First-principles data

The etch step (*O)2SiF2 + HF(g) + NH3(g) → (*O)SiF3 + *OH + NH3(g) (HF breaking the Si-O back bond, with NH3 as the proton's relay) on a-SiO₂ with 4.1 F atoms/nm² (at the silicon atom that originally has 1.56 and 1.58 Å Si-F bonds and 1.60 and 1.61 Å Si-O bonds, losing the 1.61 Å bond, 1.45 nm² per cell) was studied in r2SCAN+rVV10 (remark: one edge is a state of the slab's back; one patch of a glass that a learned potential made; one site of one small amorphous model; the surface is metastable, as it has a lower form), where its calculated gap of the thin slab with its surface states (before the step) equals 6.49 eV and its calculated gap of the thin slab with its surface states (after the step, with any gaseous product gone) equals 6.49 eV.
Within HSE06-D3(BJ)//r2SCAN+rVV10, the etch step (*Si)SiH2Cl → *SiCl + SiH2(g) (SiH2 leaving) on H-Si(111) surface with each top Si atom singly terminated (cell area 1.15 nm²) (remark: its k-points omit Γ, so the gap may be too wide; the saddle covers only part of the step; the saddle may be that of another motion) is found to have a calculated gap of the thin slab with its surface states (at the transition state) of 1.70 eV.